| Formula | Space group | Case | Functional | Remark | Result |
|---|---|---|---|---|---|
| monoclinic Li$_{5}$CuO$_{4}$ | C2/m | (100) surface, 8.9 Å thick layer | TM | doubtful: it includes the strain energy of another functional's geometry | surface formation energy 1.68 J/m² |
| monoclinic BaTiS$_{4}$ | C2/c | (001) surface, 11.1 Å thick layer | DFT (r2SCAN) | - | valence band maximum below the vacuum level 5.45 eV |
| monoclinic Ti$_{3}$Sn$_{2}$N$_{5}$ | C2/m | (100) surface, 10.0 Å thick layer | DFT (LDA) | - | workfunction 4.15 eV |
| trigonal BaSr$_{2}$Ca$_{4}$ | P3m1 | neutral strontium-on-barium antisite defect, 28 atoms/cell | DFT (r2SCAN) | doubtful: the cell, or its vacuum, may be too small for this result | mean radial displacement of the defect's first coordination shell (positive outward) -0.017 Å |
| tetragonal Pd$_{2}$AgSe$_{4}$ | I4$_{1}$/amd | copper-for-silver substitution, sublattice concentration 1/4 | DFT-PBEsol | - | density of electronic states g(E) within roughly 0.4 eV on either side of the Fermi level 0.484 states/eV per atom |
| cotunnite-type MnF$_{2}$ | - | (001) surface, 3.4 Å thick layer | MACE-MPA-0 (machine-learned potential) | not the ground state | surface formation energy -0.06 J/m² |
| monoclinic GaAl$_{5}$As$_{3}$Sb$_{3}$ | Pm | neutral arsenic-on-aluminum antisite defect (site 3 of 5), 48-atom supercell, elemental reference states | hybrid DFT (HSE06) | - | ΔE$_{f}$ 2.29 eV |
| orthorhombic MgSeO$_{3}$ | Pnma | (100) surface, 8.8 Å thick layer | hybrid DFT (HSE06) | - | calculated band-gap energy 4.83 eV |